BaSr6Ta4V2O21 [C2]; DFT (r2SCAN); calculated least direct gap: 0.82 eV; calculated band gap with spin-orbit coupling: 0.81 eV
Nd5Co7BH9 [P4/nmm]; DFT (r2SCAN) (remark: 4f moments left out; the magnetic order is undecided); magnetic moment: 0.6 μB/atom
LaYIrO5 [Pmmn]; DFT (r2SCAN); density: 7.11 g/cm³; energy above competing phases: 122 meV/atom; cohesive energy: 6.30 eV/atom; states at Fermi level: 0.23 per eV per atom
Ni2PdSnO5 [P21]; r2SCAN+U+rVV10; density: 6.85 g/cm³
hexagonal chromium silicide (Cr<sub>5</sub>Si<sub>3</sub>) [P6<sub>3</sub>/mcm, No. 193]; DFT (PBEsol); shear modulus: 140 GPa; Young's modulus: 348 GPa
monoclinic tantalum germanide (Ta<sub>4</sub>Ge) [P2<sub>1</sub>/m, No. 11]; DFT (r2SCAN); formation energy: -0.3 eV/atom
triclinic CmPS<sub>3</sub> [P-1, No. 2]; r2SCAN+rVV10; density: 5.07 g/cm³; energy above competing phases: 76 meV/atom; cohesive energy: 4.62 eV/atom
Heusler Fe<sub>2</sub>TiGa, (311) facet; DFT (r2SCAN); surface energy: 1.8 J/m2
Li2Si2O5·10H2O [C2]; DFT (r2SCAN); volume: 8 Å³/atom
Tl2In2Se3 [P21/c]; HSE06+D3; formation energy: -0.5 eV/atom
trigonal NiCoMnMo<sub>4</sub>B<sub>7</sub>N<sub>7</sub>SeS<sub>7</sub>Br<sub>3</sub>Cl<sub>3</sub> [P-3, No. 147]; hybrid DFT (HSE06); calculated least direct gap: 1.83 eV
trigonal manganese zirconium nitride (MnZrN<sub>2</sub>) [P3m1, No. 156]; DFT (r2SCAN); shear modulus: 78 GPa; Young's modulus: 203 GPa
rhombohedral Bi<sub>2</sub>Sb<sub>2</sub>Se<sub>3</sub> [R-3m, No. 166]; r2SCAN+D4; formation energy: -0.3 eV/atom
orthorhombic tantalum nickel boride (TaNiB) [Cmcm, No. 63], (111) facet, spin-restricted; DFT (r2SCAN); work function: 4.6 eV
tetragonal intermetallic PtAuZnGa<sub>3</sub> [P4/nmm, No. 129]; DFT (r2SCAN); formation energy: -0.4 eV/atom
monoclinic silver tungsten oxide (Ag<sub>26</sub>W<sub>7</sub>O<sub>34</sub>) [C2, No. 5]; hybrid DFT (HSE06); formation energy: -0.9 eV/atom